Computed values

crystal & space group & system & functional & remark & result & observed \\
\hline
Hf$_4$GaGeB$_2$ & P$\bar{6}$m2 & at the lattice parameters of Hf$_4$GaGeC$_2$ & PBEsol & - & electronic DOS in a window of about ±0.2 eV centered on the Fermi energy 0.560 states/eV per atom; G$_{VRH}$ 85.11 GPa; Hill-averaged Young's modulus 218.0 GPa; C$_{11}$ 264.6 GPa; C$_{12}$ 120.9 GPa; C$_{13}$ 114.9 GPa & - \\
WO$_3$ & P$\bar{4}$2$_1$m & +0.5% (110) biaxial strain & r2SCAN & doubtful & electron effective mass 0.36 m₀ & unstrained WO3 (P21/c): electron mass = 0.9 m_e (298 K, approximate value) \\
Na$_2$IrF$_6$ & P$\bar{3}$1m & - & HISS & - & magnetic moment per atom 0.11 Bohr magnetons per atom & - \\
In$_4$HgS$_3$ & P2/c & - & PET-MAD-S 1.6 (machine-learned potential) & - & G$_{VRH}$ 16.27 GPa; Hill-averaged Young's modulus 43.30 GPa; Poisson's ratio (Hill) 0.331; longitudinal wave speed c$_L$ in a polycrystal 3.115 km s⁻¹; v$_t$ (polycrystal) 1.567 km s⁻¹; θ$_D$ from the mean sound velocity 182.2 K & - \\
ScSe & P63/mmc & on the lattice of ScTe & PBEsol & doubtful & mean Fermi speed 2.537 10⁵ m/s & - \\
SnCdSe$_2$ & P3m1 & at the lattice parameters of SnZnSe$_2$ & r2SCAN+rVV10 & - & average nearest-neighbour interatomic distance 2.618 Å; average of the 3 shortest interatomic distances from the Cd site 2.517 Å & - \\
AuPd2SnBi & P3m1 & - & SCAN+rVV10 & - & electronic DOS in a window of about ±0.2 eV centered on the Fermi energy 0.462 states/eV per atom & - \\
Mg2HgSe2Te & Cmc21 & - & LAK & doubtful: it includes the strain energy of another functional's geometry & E$_f$ -0.87 eV atom⁻¹ & - \\